First-principles data

Crystal  Space group  Case  Method  Remark  Result
Si  Fd-3m, cubic  tensile axis ∥ [111], all other σ$_{ij}$ = 0  RPBE  the same calculation in r2SCAN missed its lab check  theoretical tensile strength, taken at the first true-stress peak 18.4 GPa
AlN  P6$_{3}$mc, hexagonal  ordered substitutional alloy with Si occupying 1/8 of the Al sites, wurtzite-type, uncharged Al$_{7}$SiN$_{8}$ cell in space group P3m1, [0001] tensile loading with all other stresses relaxed to zero  r²SCAN  not checked against measurements; run without spin, though a magnetic state lies lower at the highest stress; earlier instabilities weren't tested  theoretical tensile strength, taken at the first true-stress peak 31.8 GPa; engineering strain corresponding to the ideal tensile strength 12.5 %; relative change in theoretical tensile strength σ$_{th}$ vs. the pure host -25.5 %